DFT results

| Formula | System | Method | Remark | Isotropic ¹⁷O hyperfine constant a_iso [MHz] | Smallest-magnitude principal value of the ¹⁷O hyperfine tensor [MHz] | ¹⁷O hyperfine principal value (intermediate in magnitude) [MHz] | ¹⁷O hyperfine tensor eigenvalue of greatest magnitude [MHz] |
|---|---|---|---|---|---|---|---|
| non-crystalline In-Zn oxide of metal composition In:Zn = 1:3 | O atom (neighbours In at 2.02 Å (which has 4 O), Zn at 2.03 Å (4 O), Zn at 2.03 Å (4 O), Zn at 2.35 Å (4 O); 2.79 Å from the defect) at an O vacancy (charge +1; the missing O was bonded to 1 In and 3 Zn; nearest metals Zn at 1.9 Å, Zn at 1.9 Å, Zn at 2.5 Å, In at 2.6 Å and In at 3.3 Å) | LAK on r2SCAN geometries | not checked against measurements; a learned potential made the glass; it may ionize in a larger cell; this form is never the stable one in HSE06 | -62.9 | -55.2 | -55.5 | -77.8 |